Simulation summary

With Meep, on r²SCAN with the gap of HSE06, we obtain for triclinic Sr5Ca4MgTe10 (P-1) an ER of the wire-grid polarizer (WGP) at 248 nm of 44.2 dB and a WGP transmission T (λ = 248 nm) of 40 %.

With Meep, on r²SCAN+D4, we obtain for orthorhombic WMo2B3 (Cmcm) an ER of the wire-grid polarizer (WGP) at 248 nm of 40.3 dB and a WGP transmission T (λ = 248 nm) of 40 %.

Calculations on triclinic Sr5La19Bi3S29 (P1) (gap: HSE06, wavelength: 248, period: 100, width: 30, height: 150) with Meep, on r²SCAN with the gap of HSE06 yield an ER of the wire-grid polarizer (WGP) at 248 nm of 51.8 dB and a WGP transmission T (λ = 248 nm) of 41 %.

Calculations on trigonal Li4Cu2Te3 (P-3m1) with Meep, on r²SCAN+D4 with the gap of HSE06 yield an ER of the wire-grid polarizer (WGP) at 248 nm of 28.1 dB and a WGP transmission T (λ = 248 nm) of 45 %.